Calculated properties

Sr2PbSnO6 [I4/m, no. 87] by r2SCAN -> formation enthalpy -2.21 eV atom⁻¹
Pb2HgSeTe2 [P-3m1] by r2SCAN+SOC -> formation enthalpy -0.32 eV atom⁻¹